Calculated properties

Crystal & Space group & System & Method & Result \\
\hline
Ta6Nb2CN3 & P2/m & - & r2SCAN+SOC & mean density of states in a window of roughly ±0.4 eV centred on E_F 0.398 states/eV per atom \\
Nb2Pd9Bi & P4/mmm & Ta_Nb, 1 in 4 & HSE12s & mean density of states in a window of roughly ±0.4 eV centred on E_F 0.440 states/eV per atom \\
Sc4Pt2AuAg & R-3m & neutral H_i, 32-atom cell & SOGGA & mean density of states in a window of roughly ±0.4 eV centred on E_F 0.721 states/eV per atom \\
Co8Pt3 & C2/m & - & r2SCAN meta-GGA & mean density of states in a window of roughly ±0.4 eV centred on E_F 0.836 states/eV per atom; spin polarization near the Fermi level -70.36 %; largest on-site spin moment 2.062 μB \\
Ti2NbZn & P4/mmm & - & N12 & mean density of states in a window of roughly ±0.4 eV centred on E_F 1.094 states/eV per atom \\
Ir2Si & Pnma & - & DFT-LDA & mean density of states in a window of roughly ±0.4 eV centred on E_F 0.497 states/eV per atom \\
VCo2Si3 & R3m & - & WC & mean density of states in a window of roughly ±0.4 eV centred on E_F 0.496 states/eV per atom \\
PtSi2 & Pnnm & Ga_Si, 1 in 16 & r2SCAN+SOC & mean density of states in a window of roughly ±0.4 eV centred on E_F 0.322 states/eV per atom \\
PtAs & P-3m1 & Cu_Pt, 1 in 18 & TM & mean density of states in a window of roughly ±0.4 eV centred on E_F 0.393 states/eV per atom \\
YScSe2 & P-3m1 & neutral Sc-on-Y antisite, 36-atom cell & optB88-vdW & mean density of states in a window of roughly ±0.4 eV centred on E_F 0.679 states/eV per atom \\
Co7NiCu4 & P3m1 & Pd_Co (site 4 of 7), 4.76% Pd & MGGAC & mean density of states in a window of roughly ±0.4 eV centred on E_F 0.665 states/eV per atom; spin polarization near the Fermi level -53.64 %; total spin magnetic moment of the cell 36.73 μB; largest on-site spin moment 1.925 μB \\
TaCu3Zn2 & P4/mmm & - & r2SCAN+SOC & mean density of states in a window of roughly ±0.4 eV centred on E_F 0.394 states/eV per atom \\
LaRhSi2 & C2/c & Y_La, 1 in 8 & r2SCAN meta-GGA & mean density of states in a window of roughly ±0.4 eV centred on E_F 0.496 states/eV per atom \\
TaMo3Ge7Si & Pm & neutral Mo-on-Ge antisite (next to 4 Ge, 3 Mo and 1 Ta), 24-atom cell & HSE06 hybrid DFT & mean density of states in a window of roughly ±0.4 eV centred on E_F 0.184 states/eV per atom \\
YZr3N4 & Pm-3m & neutral v_N (next to 6 Zr), 32-atom cell & r2SCAN meta-GGA & mean density of states in a window of roughly ±0.4 eV centred on E_F 0.306 states/eV per atom \\
BaMgZn2Al2 & P-3m1 & - & AM05 & mean density of states in a window of roughly ±0.4 eV centred on E_F 0.456 states/eV per atom \\